DFT results

AlZn₂CuTe₄ (No. 121), Sn_Al center, 1 in every 5 substituted
functional: DFT-HSE06
cell parameter a: 6.135 Å
lattice parameter c: 12.25 Å
mean dopant-site bond length (CN = 4): 2.901 Å
change in average atomic volume: 1.724 %